DFT results

formula & space group & case & method & remark & result \\
\hline
hexagonal GaN & - & Mo_Ga, charge +2, spin 1/2, about Cs symmetry, nucleus: Ga with 4 N at 1.93 to 2.03 Å, 3.26 Å from the atom with the most spin, mean of 2 alike & HSE06 & - & quadrupole coupling eQVzz/h of ⁶⁹Ga 26.0 MHz; field-gradient asymmetry η 0.06; net spin on the atom (in its Voronoi cell) 0.009 electrons; net s spin on the atom (in its PAW sphere) 0.003 electrons; net p spin on the atom (in its PAW sphere) 0.006 electrons; net d spin on the atom (in its PAW sphere) 0.001 electrons \\
beta-Ga2O3 & C2/m & (C_O + Sn_Ga) complex, charge 0, spin 1/2, on the Ga site with 6 O at a mean 2.00 Å and the O site with 3 Ga at a mean 1.87 Å, about Cs symmetry, nucleus: Ga with 6 O at 1.95 to 2.11 Å, 3.36 Å from the atom with the most spin & HSE06 & this charge is never the stable one & quadrupole coupling eQVzz/h of ⁶⁹Ga 13.3 MHz; field-gradient asymmetry η 0.56; net spin on the atom (in its Voronoi cell) 0.000 electrons; net p spin on the atom (in its PAW sphere) -0.001 electrons \\